Q: What does HSE06 on r2SCAN+rVV10 geometries give for In-doped rocksalt Zn₀.₆₇Mg₀.₃₃O with In on 8.33% of cation sites and charge-compensating cation vacancies on 4.17% (stress-free, one quasi-random Zn26Mg16In4O48 cell) (remark: this method missed its lab check)?
A: The calculated bandgap energy (counting any defect levels) is 3.27 eV.

Q: What does HSE06 on r2SCAN+rVV10 geometries give for magnesium and tantalum co-doped Hf₀.₅Zr₀.₅O₂, monoclinic P21/c polymorph, 3.12% and 6.25% of cation sites respectively (stress-free, one quasi-random Zr15Hf14Ta2MgO64 cell) (remark: not checked against measurements)?
A: The calculated bandgap energy (counting any defect levels) is 5.16 eV.

Q: What does HSE06 on r2SCAN+rVV10 geometries give for wurtzite Al₀.₆₇Sc₀.₃₃N co-doped with 4.17% C and 4.17% O on the anion sublattice (stress-free, one quasi-random Al32Sc16C2N44O2 cell, uniform polarization reversal through the layered hexagonal structure)?
A: The calculated bandgap energy (at the transition state) is 2.38 eV.

Task: estimate the HSE06 on r2SCAN+rVV10 geometries result for Sr/W-codoped HfO₂ in the antipolar Pbca phase, 6.25 cation% Sr and 6.25 cation% W (stress-free, one quasi-random Hf28Sr2W2O64 cell) (remark: not checked against measurements).
Answer: calculated bandgap energy (counting any defect levels) 3.72 eV

Task: estimate the HSE result for monoclinic (P21/c) Hf0.5Zr0.5O2 with Ga on 3.12% of the cation sites and F on 1.56% of the anion sites (stress-free, one quasi-random Zr16Hf15GaO63F cell) (remark: not checked against measurements).
Answer: calculated bandgap energy (counting any defect levels) 5.41 eV

Task: estimate the HSE06 on r2SCAN+rVV10 geometries result for Pca2₁ ZrO₂ with 12.5% Ce on the cation sites ((111) film at +2% biaxial strain, one quasi-random Zr28Ce4O64 cell, uniform polarization reversal through the tetragonal structure).
Answer: calculated bandgap energy (at the transition state) 3.92 eV

Task: estimate the r²SCAN result for m-Hf₀.₅Zr₀.₅O₂ (space group P21/c) with substitutional Sc at 3.12% of cation sites and H at 1.56% of anion sites (stress-free, one quasi-random Zr16Hf15ScO63H cell) (remark: not checked against measurements).
Answer: calculated bandgap energy (counting any defect levels) 4.32 eV

Q: What does HSE06 on r2SCAN+rVV10 geometries give for w-Al₀.₆₇Sc₀.₃₃N with 4.17% As on the anion sublattice (stress-free, one quasi-random Al32Sc16N46As2 cell) (remark: this method missed its lab check)?
A: The calculated bandgap energy (counting any defect levels) is 3.18 eV.

Task: estimate the HSE06 on r2SCAN+rVV10 geometries result for monoclinic (P21/c) Hf0.5Zr0.5O2 with Sr on 6.25% of the cation sites and Nb on 12.5% of the cation sites (stress-free, one quasi-random Hf13Zr13Nb4Sr2O64 cell) (remark: not checked against measurements).
Answer: calculated bandgap energy (counting any defect levels) 4.51 eV

Task: estimate the PBEsol with spin-orbit coupling result for an SnS-type monolayer of Si2STe (Si and S above, Si and Te below) (relaxed from a polar start) (remark: not checked against measurements; another form is lower than the polar one).
Answer: calculated bandgap energy 0.40 eV

Task: estimate the GGA-PBEsol result for anatase-type TiO₂ with Ti-site co-doping by 1 Be and 1 W per 16 formula units (lowest arrangement found, stress-free, space group P1) (remark: not checked against measurements).
Answer: calculated bandgap energy 2.08 eV

Q: What does HSE06 on r2SCAN+rVV10 geometries give for polar o-ZrO₂ co-doped with cation-site La (6.25%) and anion-site H (3.12%) (stress-free, one quasi-random Zr30La2O62H2 cell, uniform polarization reversal with oxygen crossing the cation planes, through Pbcm)?
A: The calculated bandgap energy (at the transition state) is 5.44 eV.

Task: estimate the HSE06 on r2SCAN+rVV10 geometries result for m-phase Hf₀.₅Zr₀.₅O₂ (P21/c), Sr dopant at 3.12% of cation sites, O vacancies at 1.56% (charge-compensating) and 1.56% (uncompensated) of O sites (stress-free, one quasi-random Zr16Hf15SrO62 cell) (remark: not checked against measurements).
Answer: calculated bandgap energy (counting any defect levels) 1.91 eV

Q: What does r2SCAN+rVV10 give for Zn-W co-doped wurtzite GaN with 37.5% Zn and 12.5% W on the cation sites (stress-free, one quasi-random Ga24Zn18W6N48 cell, uniform polarization reversal through the layered hexagonal structure) (remark: a structure has almost no gap, so the k-mesh may be too coarse; an electronic state is unsure)?
A: The calculated bandgap energy (at the transition state) is 0.00 eV.

Q: What does HSE06 on r2SCAN+rVV10 geometries give for rock salt AlN with C on 2.08% of the anion sites and O on 2.08% of the anion sites (stress-free, Al48CN46O cell) (remark: this method missed its lab check)?
A: The calculated bandgap energy (counting any defect levels) is 5.78 eV.

Q: What does HSE06 on r2SCAN+rVV10 geometries give for tetragonal P42/nmc Hf₀.₅Zr₀.₅O₂ with Al and P substituting 6.25% and 6.25% of the cations, respectively (stress-free, one quasi-random Hf14Zr14Al2P2O64 cell) (remark: not checked against measurements; the tetragonal cell is distorted, and is tetragonal only on average)?
A: The calculated bandgap energy (counting any defect levels) is 5.78 eV.

Q: What does HSE06 on r2SCAN+rVV10 geometries give for ZrO₂ (polar orthorhombic, Pca2_1) co-doped with Y on 3.12% and Gd on 3.12% of cation sites, with charge-compensating vacancies on 1.56% of the O sublattice (stress-free, one quasi-random Zr30YGdO63 cell, uniform polarization reversal through the tetragonal structure) (remark: 4f levels left out)?
A: The calculated bandgap energy (at the transition state) is 5.10 eV.

Q: What does HSE06 on r2SCAN+rVV10 geometries give for tetragonal P42/nmc ZrO₂ with Sr and Nb substituting 6.25% and 12.5% of the cations, respectively (stress-free, one quasi-random Zr26Nb4Sr2O64 cell) (remark: not checked against measurements; the tetragonal cell is distorted, and is tetragonal only on average)?
A: The calculated bandgap energy (counting any defect levels) is 4.77 eV.

Q: What does HSE06 on r2SCAN+rVV10 geometries give for tetragonal (P42/nmc) ZrO2 with Ca on 6.25% of the cation sites and W on 6.25% of the cation sites (stress-free, one quasi-random Zr28Ca2W2O64 cell) (remark: not checked against measurements)?
A: The calculated bandgap energy (counting any defect levels) is 4.28 eV.

Task: estimate the LDA result for P21/c Hf₀.₅Zr₀.₅O₂ with 12.5% of the cations replaced by Ho, charge-balanced by O vacancies at 3.12% site concentration (stress-free, one quasi-random Hf14Zr14Ho4O62 cell) (remark: not checked against measurements; 4f levels left out).
Answer: calculated bandgap energy (counting any defect levels) 3.56 eV

Q: What does HSE06 on r2SCAN+rVV10 geometries give for wurtzite AlN with Mg on 8.33% of the cation sites and Si on 8.33% of the cation sites ((0001) film at -3% biaxial strain, one quasi-random Al40Mg4Si4N48 cell, lowest unconstrained path found for polarization reversal in 48 formula units)?
A: The calculated bandgap energy (at the transition state) is 4.75 eV.

Task: estimate the HSE06 on r2SCAN+rVV10 geometries result for wurtzite GaN with Li on 4.17% of the cation sites and Nb on 4.17% of the cation sites (stress-free, one quasi-random Ga44Li2Nb2N48 cell, uniform polarization reversal through the layered hexagonal structure).
Answer: calculated bandgap energy (at the transition state) 2.59 eV

Task: estimate the r²SCAN result for Sr-Si co-doped wurtzite GaN with 25% Sr and 25% Si on the cation sites (stress-free, one quasi-random Ga24Sr12Si12N48 cell) (remark: the same calculation in HSE06 missed its lab check).
Answer: calculated bandgap energy (counting any defect levels) 1.17 eV

Task: estimate the r²SCAN result for Hf₀.₅Zr₀.₅O₂ in the monoclinic P21/c phase, anion-doped with Se on 1.56% of anion sites (stress-free, one quasi-random Hf16Zr16O63Se cell) (remark: not checked against measurements).
Answer: calculated bandgap energy (counting any defect levels) 3.21 eV

Task: estimate the HSE06 on r2SCAN+rVV10 geometries result for w-AlN:(Ca,O) with Ca substituting 2.08% of cations and O substituting 2.08% of anions (stress-free, one quasi-random Al47CaN47O cell) (remark: this method missed its lab check).
Answer: calculated bandgap energy (counting any defect levels) 5.25 eV

Q: What does HSE06 on r2SCAN+rVV10 geometries give for wurtzite GaN with Mg on 4.17% of the cation sites and Ge on 4.17% of the cation sites (stress-free, one quasi-random Ga44Mg2Ge2N48 cell, lowest unconstrained path found for polarization reversal in 48 formula units)?
A: The calculated bandgap energy (at the transition state) is 3.11 eV.

Task: estimate the LDA result for Mg-substituted Pbca HfO₂ (3.12% of cation sites) carrying both compensating (1.56%) and uncompensated (1.56%) vacancies on the O sublattice (stress-free, one quasi-random Hf31MgO62 cell) (remark: not checked against measurements).
Answer: calculated bandgap energy (counting any defect levels) 1.65 eV

Q: What does HSE06 on r2SCAN+rVV10 geometries give for wurtzite ZnS with 41.7% Ca on the cation sublattice (stress-free, one quasi-random Zn28Ca20S48 cell) (remark: this method missed its lab check)?
A: The calculated bandgap energy (counting any defect levels) is 3.34 eV.

Task: estimate the r2SCAN+rVV10 result for ZrSSe (S-Zr-Se upward) on SnS₂, AbC AcB stacked heterobilayer (sites lettered from the bottom, anions in capitals, strained to a common lattice) (remark: not checked against measurements).
Answer: calculated bandgap energy 0.79 eV

Task: estimate the r²SCAN result for Mg/Ge co-doped zinc-blende GaN (12.5% Mg and 12.5% Ge, as fractions of cation sites) (stress-free, one quasi-random Ga36Mg6Ge6N48 cell) (remark: the same calculation in HSE06 missed its lab check).
Answer: calculated bandgap energy (counting any defect levels) 1.90 eV

Task: estimate the HSE06 on r2SCAN+rVV10 geometries result for the polar Pca2₁ phase of ZrO₂ with 6.25 cat.% Ga and compensating vacancies on 1.56% of O sites ((111) film at +1% biaxial strain, one quasi-random Zr30Ga2O63 cell, uniform polarization reversal with oxygen crossing the cation planes, through Pbcm).
Answer: calculated bandgap energy (at the transition state) 4.92 eV

Task: estimate the HSE06 on r2SCAN+rVV10 geometries result for antipolar Pbca-ZrO₂ with 6.25% of the host cations replaced by lutetium and 1.56% of the oxygen sites left vacant to compensate (clamped to the polar phase's (111) plane at +2% biaxial strain, in its own lowest orientation, one quasi-random Zr30Lu2O63 cell) (remark: not checked against measurements).
Answer: calculated bandgap energy (counting any defect levels) 5.07 eV